{"compound": "Rh(CH3CH(CH2)CH3)F3* → RhF3* + CH3CH(CH2)CH3* on the Al/Rh-terminated RhAl(110) surface", "method": "harmonic transition-state theory on rev-vdW-DF2", "remark": "this method missed its lab check on barriers; an earlier saddle may be higher", "log₁₀ of the forward rate constant kf (s⁻¹) at 200 °C": 1.1, "log₁₀ of the forward rate constant kf (s⁻¹) at 300 °C": 3.3, "log₁₀ of the forward rate constant kf (s⁻¹) at 400 °C": 4.8, "300 °C reverse rate constant per site at unit coverages, log10(k/s⁻¹)": 13.0}
{"compound": "elementary step TaF2(ads) + H(ads) → TaF(ads) + HF(ads) on the Al-terminated (110) surface of Al3Ta", "method": "harmonic transition-state theory on optB88-vdW//rev-vdW-DF2", "remark": "the same calculation in rev-vdW-DF2 missed its lab check on barriers; the saddle is only one stage's, and another may be higher; DFT didn't follow the whole path", "log₁₀(k1/s⁻¹), forward step, per site with θ = 1 for each adsorbed reactant, T = 200 °C": -6.7, "log₁₀(k1/s⁻¹), forward step, per site with θ = 1 for each adsorbed reactant, T = 300 °C": -3.2, "log₁₀(k1/s⁻¹), forward step, per site with θ = 1 for each adsorbed reactant, T = 400 °C": -0.8, "300 °C reverse rate constant per site at unit coverages, log10(k/s⁻¹)": 10.2}